DFT results

N6Nb5 (space group P63/mcm, #193), for T = 300 K | r2SCAN meta-GGA | median mean free path of heat-carrying phonons 39 nm | median speed of heat-carrying phonons 3.4 km s⁻¹ | τ_median of heat-conducting phonons 13 ps
Cu2HgSSe3Sn (space group Cm, #8), for T = 300 K | r2SCAN meta-GGA | median mean free path of heat-carrying phonons 75 nm | median speed of heat-carrying phonons 1.7 km s⁻¹ | τ_median of heat-conducting phonons 33 ps